DFT results

Calculations on the reaction Ti(CH3CH(CH3)O)2* + H* → Ti(CH3CH(CH3)O)* + CH3CH(CH3)OH* on Si-terminated C54-TiSi2(111) with rev-vdW-DF2 (remark: the saddle is only one stage's, and another may be higher; DFT didn't follow the whole path) yield a Ti-O distance in the transition state (breaking bond) of 1.96 Å, a O-H distance in the transition state (forming bond) of 1.32 Å, a magnitude of the transition state's imaginary frequency (rigid slab) of 1384 cm-1, a net Bader charge on the adsorbate in the transition state of 0.67 e and a zero-point correction to the forward barrier of -0.07 eV.
With PBEsol ΔSCF on r2SCAN+rVV10 geometries, we obtain for a surface Hf atom (bonded to 5 O, and to O of the adsorbate; 0.9 Å below the adsorbate-free surface's top heavy atom) beside intact adsorbed EtOH on clean m-HfO$_2$(001) (adsorption density 0.95 nm⁻²) (remark: its lab check passed, but had no case like this; the surface is metastable, as it has a lower form; at best metastable, as a reacted form is lower; less sure for a transition metal in a compound) a core-level Hf 4f7/2 binding-energy shift (relative to the substrate's own line) of 0.11 eV.
Calculations on the gas-phase proton-transfer reaction SiH$_2$Cl$_2$ + HN(CH$_3$)$_2$ → SiHCl$_2$N(CH$_3$)$_2$ + H$_2$ with PBE0-D3(BJ)//ωB97X-D3(BJ) yield a reaction enthalpy at 298 K of -64.4 kJ/mol.
With ωB97M-V//r2SCAN+rVV10, we obtain for the reaction GaI2* + F* → Ga vacancy + GaFI2(g) at a top Ga atom (originally bonded to 5 F) on GaF3(01-12) at its fivefold site (2.01 nm² cell) (remark: not checked against measurements; a state may be metastable) a desorption energy of the etch product of 3.59 eV.
Calculations on dissociation of adsorbed AlH$_2$Br into adsorbed AlHBr and an adsorbed H atom on Al-terminated γ-TiAl(110) with harmonic transition-state theory on optB88-vdW//rev-vdW-DF2 (remark: the same calculation in rev-vdW-DF2 missed its lab check on barriers; a bond is so stretched that an adsorbate may be little more than its pieces) yield a log10 of the forward rate constant in s⁻¹ (200 °C) of 11.4, a log10 of the forward rate constant in s⁻¹ (300 °C) of 11.6 and a log10 of the forward rate constant in s⁻¹ (400 °C) of 11.8.
With r2SCAN + a Boltzmann size-effect model, we obtain for SrNi$_2$Ge (space group P6$_3$/mmc, No. 194) ((11-20) surface orientation, in-plane transport direction orthogonal to [1-100], no grain boundaries, purely diffuse surface scattering) (remark: not checked against measurements; its bulk resistivity comes from a calculation that missed its lab check) a square-wire resistivity at 295 K (5 nm wide) of 445 μΩ cm, a square-wire resistivity at 295 K (10 nm wide) of 260 μΩ cm and a square-wire resistivity at 295 K (20 nm wide) of 169 μΩ cm.
With r2SCAN+rVV10, we obtain for a free-standing (110) film of 6 cation layers cut from tetragonal (P42/nmc) ZrO2 (indexed on a 3.6 × 3.6 × 5.2 Å cell, in-plane lattice relaxed, with areas as cut, bare) (remark: not checked against measurements) a spacing between cation layers 1 and 2 (counted from the surface, mean of both faces) of 2.627 Å, a spacing between cation layers 2 and 3 (counted from the surface, mean of both faces) of 2.585 Å and a spacing between cation layers 3 and 4 (counted from the surface, mean of both faces) of 2.573 Å.
With a collision-limit estimate on PBE0-D3(BJ), we obtain for the gas-phase reaction ZrCp2(NH2)2 → ZrCp2(NH2) + NH2 (remark: not checked against measurements) a log10 of an upper bound on the high-pressure rate constant in s⁻¹ (200 °C) of -17.3, a log10 of an upper bound on the high-pressure rate constant in s⁻¹ (300 °C) of -11.2 and a log10 of an upper bound on the high-pressure rate constant in s⁻¹ (400 °C) of -6.9.